Calculated properties

BaLaNiBiO6 (space group Cm), neutral Bi(La), 40-atom cell, chemical potentials of the pure elements; SCAN+rVV10 (remark: doubtful: it includes the strain energy of another functional's geometry); ΔEf: 6.87 eV
intermetallic Nb3Ru (space group Fm-3m), neutral C(i), 32-atom cell, chemical potentials of the pure elements; PET-MAD-S 1.6 (machine-learned potential); ΔEf: -0.09 eV
Tl2WCl4Br2 (space group C2/m), neutral v(Br), 36-atom cell, chemical potentials of the pure elements; r2SCAN+SOC (remark: doubtful: it includes the strain energy of another functional's geometry); ΔEf: 2.84 eV
ordered Hf0.5Zr0.5V2 (space group F-43m), neutral Va(V), 24-atom cell, chemical potentials of the pure elements; HSE06 (remark: doubtful: it includes the strain energy of another functional's geometry); ΔEf: 1.73 eV
In3PSb2 (space group P-3m1), neutral P(Sb), 24-atom cell, chemical potentials of the pure elements; r²SCAN; ΔEf: 0.04 eV
intermetallic HfCuZn (space group P-6m2), neutral Zn(Cu), 36-atom cell, chemical potentials of the pure elements; HSE06 (remark: doubtful: it includes the strain energy of another functional's geometry); ΔEf: -0.19 eV
AuCu4 (space group C2/m), neutral Au-on-Cu antisite, 30-atom cell, Au-rich; GGA-PBEsol (remark: doubtful: it relaxed to a cell whose proportions differ from the given one's by over 8%); ΔEf: 0.09 eV
Ga3Al2N2P3 (space group I-4m2), neutral N(P) (next to 4 Al), 50-atom cell, chemical potentials of the pure elements; rVV10 (remark: doubtful: it includes the strain energy of another functional's geometry); ΔEf: -1.85 eV
ordered Mg0.25Cd0.25Zn0.5Te (space group R3m), neutral Cd(Zn) (site 1 of 2), 32-atom cell, chemical potentials of the pure elements; r2SCAN+D3(BJ) (remark: doubtful: it includes the strain energy of another functional's geometry); ΔEf: -0.09 eV
hafnium zinc carbide Hf2ZnC (space group R-3m), neutral v(Zn), 28-atom cell, chemical potentials of the pure elements; LDA (remark: doubtful: it includes the strain energy of another functional's geometry); ΔEf: 1.84 eV
elpasolite K2NaFeF6, neutral v(Na), 40-atom cell, chemical potentials of the pure elements; optPBE-vdW; ΔEf: 4.92 eV
CsSc3Cu2Te6 (space group C2/m), neutral Te vacancy (next to 4 Sc), 36-atom cell, from the pure elements; GGA-PBEsol (remark: doubtful); ΔEf: 3.19 eV
palladium telluride Pd2Te3 (space group R-3m), neutral Pd(i), 35-atom host supercell, Pd-rich regime; LDA (remark: doubtful: it includes the strain energy of another functional's geometry); ΔEf: -0.70 eV
intermetallic TiW7 (space group Im-3m), neutral v(W) (next to 8 W), 32-atom host supercell, W-rich regime; MACE-MPA-0 (machine-learned potential); ΔEf: 4.09 eV
RbSO2H (space group C2/m), neutral v(Rb) (5-fold site), 40-atom cell, chemical potentials of the pure elements; BEEF-vdW (remark: doubtful: it includes the strain energy of another functional's geometry); ΔEf: 3.89 eV
HfTiSi4 (space group Pmma), neutral Si vacancy (site 1 of 4), 48-atom cell, from the pure elements; HSE06 (remark: doubtful: it includes the strain energy of another functional's geometry); ΔEf: 0.56 eV
intermetallic La3Au2Ag3 (space group P-62m), neutral O(i), 24-atom cell, chemical potentials of the pure elements; HSE06 (remark: doubtful: it includes the strain energy of another functional's geometry); ΔEf: -4.20 eV
barium lanthanum zirconium oxide Ba2LaZrO6 (space group C2/m), neutral v(Ba), 30-atom cell, chemical potentials of the pure elements; HSE06 (remark: doubtful: it includes the strain energy of another functional's geometry); ΔEf: 6.82 eV
ordered Si0.5Ge0.5 (space group P21/m), neutral Ge(Si) (next to 3 Ge and 1 Si), 48-atom host supercell, Ge-rich regime; r²SCAN; ΔEf: 0.01 eV
ZrTi2N (space group Cmmm), neutral Zr vacancy, 36-atom cell, from the pure elements; GGA-PBEsol; ΔEf: 4.57 eV
In5GaSe4S2 (space group P3m1), neutral Ga(i), 36-atom cell, chemical potentials of the pure elements; r2SCAN+D3(BJ); ΔEf: 1.86 eV
barium scandium titanium oxide Ba2ScTiO6 (space group Fm-3m), neutral H(i), 30-atom cell, chemical potentials of the pure elements; r²SCAN; ΔEf: -1.75 eV
ordered Sn0.2Ge0.4Si0.4 (space group Imm2), neutral Ge(Sn) (site 2 of 2), 30-atom cell, chemical potentials of the pure elements; LDA (remark: doubtful: it includes the strain energy of another functional's geometry); ΔEf: -0.06 eV
K3InCl6 (space group R-3), neutral Cu interstitial, 30-atom cell, from the pure elements; r²SCAN; ΔEf: 1.86 eV
intermetallic Sc2TiNi9 (space group P4/mmm), neutral B(i), 48-atom cell, chemical potentials of the pure elements; GGA-PBEsol; ΔEf: -2.20 eV
intermetallic Ti5Mn4Co (space group P4/mmm), neutral v(Ti) (site 2 of 3), 40-atom cell, chemical potentials of the pure elements; r²SCAN (remark: doubtful); ΔEf: 3.31 eV
intermetallic Au2Cu3Zn3 (space group Pmmm), neutral Zn(Au), 32-atom cell, chemical potentials of the pure elements; HSE06 (remark: doubtful: it includes the strain energy of another functional's geometry); ΔEf: 0.30 eV
IrO2 (iridium dioxide) (space group P42/mnm), neutral v(Ir), 24-atom host supercell, Ir-rich regime; GGA-PBEsol; ΔEf: 3.10 eV
intermetallic La2YNi (space group Pnma), neutral La(i), 32-atom cell, chemical potentials of the pure elements; GAM (remark: doubtful: it includes the strain energy of another functional's geometry); ΔEf: 3.36 eV
calcium titanium oxide CaTi4O8 (space group R-3m), neutral v(Ti) (site 1 of 2), 26-atom cell, chemical potentials of the pure elements; r²SCAN; ΔEf: 7.63 eV
Al2B5N7 (space group Cm), neutral v(N) (site 4 of 4), 42-atom cell, chemical potentials of the pure elements; rVV10; ΔEf: 7.12 eV
Y8CSe3S4 (space group R-3m), neutral v(Y) (next to 3 S and 3 Se), 32-atom cell, chemical potentials of the pure elements; r²SCAN; ΔEf: 1.15 eV